Simulation summary

Formula  Space group  Case  Method  Density of states within about 0.4 eV of the Fermi level [states/eV per atom]
RhSn2  I4/mcm  Nb substituting for Rh, 1 in 8  PBEsol  0.416
MgPd<sub>14</sub>In  P4/mmm  In<sub>Pd</sub><sup>0</sup> defect (site 4 of 5), 32 atoms per supercell  r2SCAN  1.009
Sr2Pd3Au3Ga2  C2/m  -  HSE06  0.332
omega-phase titanium  -  Sc<sub>Ti</sub> defect (14-fold site), substituted fraction x = 1/36  r2SCAN  0.994